Computed values

- Y3CuZn2 [Cmmm]: DFT-r2SCAN C_abs/V of a small sphere in water (400–700 nm) 19 μm²/μm³, C_abs/V of a small sphere in water (700–1350 nm) 8.3 μm²/μm³
- CuAgAl [I4mm]: DFT-r2SCAN C_abs/V of a small sphere in water (400–700 nm) 18 μm²/μm³, C_abs/V of a small sphere in water (700–1350 nm) 3.2 μm²/μm³
- Ti3Mo2Ga [Cmmm]: DFT-r2SCAN C_abs/V of a small sphere in water (400–700 nm) 11 μm²/μm³, C_abs/V of a small sphere in water (700–1350 nm) 4.1 μm²/μm³
- YSc2Al [Immm]: DFT-r2SCAN C_abs/V of a small sphere in water (400–700 nm) 18 μm²/μm³, C_abs/V of a small sphere in water (700–1350 nm) 5.7 μm²/μm³
- Ti3TaGa2N2 [P3m1]: DFT-r2SCAN C_abs/V of a small sphere in water (400–700 nm) 13 μm²/μm³, C_abs/V of a small sphere in water (700–1350 nm) 5.2 μm²/μm³
- CaIn2Sn2 [Cmcm]: DFT-r2SCAN C_abs/V of a small sphere in water (400–700 nm) 8.5 μm²/μm³, C_abs/V of a small sphere in water (700–1350 nm) 2.0 μm²/μm³
- Ca3Ni6PdB2 [R-3m]: DFT-r2SCAN C_abs/V of a small sphere in water (400–700 nm) 22 μm²/μm³, C_abs/V of a small sphere in water (700–1350 nm) 5.2 μm²/μm³
- Ca2Au3Sb [Pmm2]: DFT-r2SCAN C_abs/V of a small sphere in water (400–700 nm) 20 μm²/μm³, C_abs/V of a small sphere in water (700–1350 nm) 9.0 μm²/μm³
- La3Al2Sn4 [C2/m]: DFT-r2SCAN C_abs/V of a small sphere in water (400–700 nm) 14 μm²/μm³, C_abs/V of a small sphere in water (700–1350 nm) 4.9 μm²/μm³
- B2 HfPt: DFT-r2SCAN C_abs/V of a small sphere in water (400–700 nm) 35 μm²/μm³, C_abs/V of a small sphere in water (700–1350 nm) 3.8 μm²/μm³
- Pd5Zn6 [Immm]: DFT-r2SCAN C_abs/V of a small sphere in water (400–700 nm) 26 μm²/μm³, C_abs/V of a small sphere in water (700–1350 nm) 4.0 μm²/μm³
- LaMg2In2 [P4/nmm]: DFT-r2SCAN C_abs/V of a small sphere in water (400–700 nm) 15 μm²/μm³, C_abs/V of a small sphere in water (700–1350 nm) 5.3 μm²/μm³
- BaAg10Zn2 [Fmmm]: DFT-r2SCAN C_abs/V of a small sphere in water (400–700 nm) 24 μm²/μm³, C_abs/V of a small sphere in water (700–1350 nm) 2.5 μm²/μm³
- Sr2PdAlO6 [I4/m]: DFT-r2SCAN C_abs/V of a small sphere in water (400–700 nm) 8.6 μm²/μm³, C_abs/V of a small sphere in water (700–1350 nm) 3.5 μm²/μm³
- MgInAs [R-3m]: r²SCAN+rVV10 C_abs/V of a small sphere in water (400–700 nm) 9.9 μm²/μm³, C_abs/V of a small sphere in water (700–1350 nm) 1.7 μm²/μm³
- Ca2Pd3Sn4 [Cmce]: DFT-r2SCAN C_abs/V of a small sphere in water (400–700 nm) 25 μm²/μm³, C_abs/V of a small sphere in water (700–1350 nm) 4.9 μm²/μm³
- YHfCu4 [P4/mmm]: DFT-r2SCAN C_abs/V of a small sphere in water (400–700 nm) 14 μm²/μm³, C_abs/V of a small sphere in water (700–1350 nm) 5.7 μm²/μm³
- Hf4CP2N [P-3m1]: DFT-r2SCAN C_abs/V of a small sphere in water (400–700 nm) 16 μm²/μm³, C_abs/V of a small sphere in water (700–1350 nm) 5.1 μm²/μm³
- La2MgGa [Cmcm]: DFT-r2SCAN C_abs/V of a small sphere in water (400–700 nm) 16 μm²/μm³, C_abs/V of a small sphere in water (700–1350 nm) 4.3 μm²/μm³
- La2MgCoSn [P4/mmm]: DFT-r2SCAN C_abs/V of a small sphere in water (400–700 nm) 17 μm²/μm³, C_abs/V of a small sphere in water (700–1350 nm) 6.1 μm²/μm³
- NbPtSe4 [Cm]: r²SCAN+rVV10 C_abs/V of a small sphere in water (400–700 nm) 10 μm²/μm³, C_abs/V of a small sphere in water (700–1350 nm) 5.6 μm²/μm³
- Hf2GaAs3 [P-4m2]: DFT-r2SCAN C_abs/V of a small sphere in water (400–700 nm) 10 μm²/μm³, C_abs/V of a small sphere in water (700–1350 nm) 7.7 μm²/μm³
- BaCu2Ga2Al [Cmcm]: DFT-r2SCAN C_abs/V of a small sphere in water (400–700 nm) 13 μm²/μm³, C_abs/V of a small sphere in water (700–1350 nm) 3.5 μm²/μm³
- half-Heusler VCoSb: DFT-r2SCAN C_abs/V of a small sphere in water (400–700 nm) 9.1 μm²/μm³, C_abs/V of a small sphere in water (700–1350 nm) 3.4 μm²/μm³
- ZrMn3Rh4 [Im-3m]: DFT-r2SCAN C_abs/V of a small sphere in water (400–700 nm) 14 μm²/μm³, C_abs/V of a small sphere in water (700–1350 nm) 4.6 μm²/μm³
- Mg2Zn3Sn [P63/mmc]: DFT-r2SCAN C_abs/V of a small sphere in water (400–700 nm) 7.9 μm²/μm³, C_abs/V of a small sphere in water (700–1350 nm) 3.1 μm²/μm³
- LaNiAl [P21/c]: DFT-r2SCAN C_abs/V of a small sphere in water (400–700 nm) 14 μm²/μm³, C_abs/V of a small sphere in water (700–1350 nm) 5.8 μm²/μm³
- Sr2Ir2Cu [Immm]: DFT-r2SCAN C_abs/V of a small sphere in water (400–700 nm) 14 μm²/μm³, C_abs/V of a small sphere in water (700–1350 nm) 4.8 μm²/μm³
- Ir2MoAl [P4/mmm]: DFT-r2SCAN C_abs/V of a small sphere in water (400–700 nm) 9.3 μm²/μm³, C_abs/V of a small sphere in water (700–1350 nm) 4.5 μm²/μm³
- TiFeRh2 [P4/mmm]: DFT-r2SCAN C_abs/V of a small sphere in water (400–700 nm) 7.5 μm²/μm³, C_abs/V of a small sphere in water (700–1350 nm) 3.5 μm²/μm³
- Ba2Au3In4Ge [P-4m2]: DFT-r2SCAN C_abs/V of a small sphere in water (400–700 nm) 20 μm²/μm³, C_abs/V of a small sphere in water (700–1350 nm) 5.3 μm²/μm³
- Nb2Cr3B4 [P21/c]: DFT-r2SCAN C_abs/V of a small sphere in water (400–700 nm) 13 μm²/μm³, C_abs/V of a small sphere in water (700–1350 nm) 4.9 μm²/μm³